DFT results

Co2Cu2Al (001) (space group I4/mmm), 14.2 Å thin film; PBEsol+DMFT; largest screened d-shell local moment in the paramagnetic phase 0.606 Bohr magnetons; maximum equal-time d-shell moment 1.450 Bohr magnetons; effective mass enhancement 1.892
V2TiMoS8 (space group Pmm2), neutral Mo antisite on the vanadium site (site 1 of 2), 24-atom supercell; PBEsol+DMFT; largest screened d-shell local moment in the paramagnetic phase 0.602 Bohr magnetons; maximum equal-time d-shell moment 1.839 Bohr magnetons
Cr2Ti3NbN6 (space group P3m1), neutral interstitial O atom, 48-atom supercell; PBEsol+DMFT; largest screened d-shell local moment in the paramagnetic phase 2.482 Bohr magnetons; maximum equal-time d-shell moment 2.801 Bohr magnetons
Ti2AlO (space group P63/mmc), neutral O vacancy defect, 32-atom supercell; PBEsol+DMFT; largest screened d-shell local moment in the paramagnetic phase 0.185 Bohr magnetons; maximum equal-time d-shell moment 1.625 Bohr magnetons
PdF3 (space group P321); PBEsol+DMFT; largest screened d-shell local moment in the paramagnetic phase 1.092 Bohr magnetons; maximum equal-time d-shell moment 1.514 Bohr magnetons; effective mass enhancement 3.275
MnCr2Se4 (space group P-1), neutral Cr antisite on the Mn site, 28-atom supercell; PBEsol+DMFT; largest screened d-shell local moment in the paramagnetic phase 4.540 Bohr magnetons; maximum equal-time d-shell moment 4.596 Bohr magnetons
Mg3FeO4 (space group Pm-3m); PBEsol+DMFT; largest screened d-shell local moment in the paramagnetic phase 3.830 Bohr magnetons; maximum equal-time d-shell moment 3.851 Bohr magnetons
Rb2NbCl6 (space group Fm-3m), (111) surface, 5.7 Å film; PBEsol+DMFT; largest screened d-shell local moment in the paramagnetic phase 0.929 Bohr magnetons; maximum equal-time d-shell moment 1.591 Bohr magnetons
Nb2MoWS6Se2 (space group P1); PBEsol+DMFT; largest screened d-shell local moment in the paramagnetic phase 0.131 Bohr magnetons; maximum equal-time d-shell moment 1.749 Bohr magnetons; effective mass enhancement 1.086
IrPt4Ni7 (space group P-3m1); PBEsol+DMFT; largest screened d-shell local moment in the paramagnetic phase 0.474 Bohr magnetons; maximum equal-time d-shell moment 1.061 Bohr magnetons
MnCo2Al (space group Fm-3m), Au substituting for Co, 1 in 16; PBEsol+DMFT; largest screened d-shell local moment in the paramagnetic phase 3.302 Bohr magnetons; maximum equal-time d-shell moment 3.508 Bohr magnetons
CrCuAl2 (space group P4/mmm), neutral Cr vacancy defect, 32-atom supercell; PBEsol+DMFT; largest screened d-shell local moment in the paramagnetic phase 2.385 Bohr magnetons; maximum equal-time d-shell moment 2.919 Bohr magnetons
V2Mn3Al (space group P4/mmm), Re dopant on a Mn site (next to 6 Mn and 8 V), site fraction 1/12; PBEsol+DMFT; largest screened d-shell local moment in the paramagnetic phase 0.678 Bohr magnetons; maximum equal-time d-shell moment 2.036 Bohr magnetons
Ta5VPt2 (space group P-4m2); PBEsol+DMFT; largest screened d-shell local moment in the paramagnetic phase 0.676 Bohr magnetons; maximum equal-time d-shell moment 1.975 Bohr magnetons
TiNb2Ga4 (101) (space group I4/mmm), 12.6 Å thin film; PBEsol+DMFT; largest screened d-shell local moment in the paramagnetic phase 0.191 Bohr magnetons; maximum equal-time d-shell moment 1.780 Bohr magnetons; effective mass enhancement 1.168
Ti2CO (space group I41/amd), N substituting for C, 1 in 8; PBEsol+DMFT; largest screened d-shell local moment in the paramagnetic phase 0.132 Bohr magnetons; maximum equal-time d-shell moment 1.504 Bohr magnetons
Ni5Si (space group Pmmn); PBEsol+DMFT; largest screened d-shell local moment in the paramagnetic phase 0.153 Bohr magnetons; maximum equal-time d-shell moment 1.017 Bohr magnetons; effective mass enhancement 1.663
Fe3Ge (space group Pm-3m), Zn substituting for Ge, 12.5% Zn; PBEsol+DMFT; largest screened d-shell local moment in the paramagnetic phase 1.785 Bohr magnetons; maximum equal-time d-shell moment 2.323 Bohr magnetons
PdCuAsO (100) (space group P4/nmm), 3.9 Å thin film; PBEsol+DMFT; largest screened d-shell local moment in the paramagnetic phase 0.090 Bohr magnetons; maximum equal-time d-shell moment 0.797 Bohr magnetons; effective mass enhancement 1.149
Y6NiSb2 (space group P-62m), Ta dopant on an Y site (11-fold site), site fraction 1/18; PBEsol+DMFT; largest screened d-shell local moment in the paramagnetic phase 0.059 Bohr magnetons; maximum equal-time d-shell moment 1.041 Bohr magnetons
CoB2SnO6 (space group R-3); PBEsol+DMFT; largest screened d-shell local moment in the paramagnetic phase 2.882 Bohr magnetons; maximum equal-time d-shell moment 2.903 Bohr magnetons
CrTiTaC3 (space group Cm); PBEsol+DMFT; largest screened d-shell local moment in the paramagnetic phase 0.728 Bohr magnetons; maximum equal-time d-shell moment 1.998 Bohr magnetons
Zr4Ta3Nb4VN4 (space group I4mm); PBEsol+DMFT; largest screened d-shell local moment in the paramagnetic phase 0.303 Bohr magnetons; maximum equal-time d-shell moment 1.905 Bohr magnetons; effective mass enhancement 1.099
MoFePtNi, film with its surfaces parallel to the (100) planes, ~7 Å thick, outermost Fe replaced by Mn; PBEsol+DMFT; largest screened d-shell local moment in the paramagnetic phase 3.838 Bohr magnetons; maximum equal-time d-shell moment 3.947 Bohr magnetons
Cu2CoTi3S8 (space group R-3m), P dopant on a S site (next to 1 Cu and 3 Ti), site fraction 1/16; PBEsol+DMFT; largest screened d-shell local moment in the paramagnetic phase 0.486 Bohr magnetons; maximum equal-time d-shell moment 1.465 Bohr magnetons
TaMoWAl (space group I4/mmm); PBEsol+DMFT; largest screened d-shell local moment in the paramagnetic phase 0.193 Bohr magnetons; maximum equal-time d-shell moment 1.774 Bohr magnetons; effective mass enhancement 1.070
Co6NiCu3 (space group P3m1); PBEsol+DMFT; largest screened d-shell local moment in the paramagnetic phase 0.907 Bohr magnetons; maximum equal-time d-shell moment 1.618 Bohr magnetons
tetragonal Cu2CdGeSe4, Ru dopant on a Cu site, Ru doping level: 25%; PBEsol+DMFT; largest screened d-shell local moment in the paramagnetic phase 1.143 Bohr magnetons; maximum equal-time d-shell moment 1.821 Bohr magnetons
Pt2Co4NiAl7 (space group Pm); PBEsol+DMFT; largest screened d-shell local moment in the paramagnetic phase 0.377 Bohr magnetons; maximum equal-time d-shell moment 1.349 Bohr magnetons; effective mass enhancement 1.607
K3CrH6 (space group Fm-3m), neutral native Cr interstitial, 40-atom supercell; PBEsol+DMFT; largest screened d-shell local moment in the paramagnetic phase 4.302 Bohr magnetons; maximum equal-time d-shell moment 4.376 Bohr magnetons
Mg2TiGa (space group P4/mmm), neutral Ti vacancy defect, 32-atom supercell; PBEsol+DMFT; largest screened d-shell local moment in the paramagnetic phase 0.492 Bohr magnetons; maximum equal-time d-shell moment 1.813 Bohr magnetons
LiCaCoH6, film with its surfaces parallel to the (110) planes, ~9 Å thick; PBEsol+DMFT; largest screened d-shell local moment in the paramagnetic phase 0.036 Bohr magnetons; maximum equal-time d-shell moment 1.188 Bohr magnetons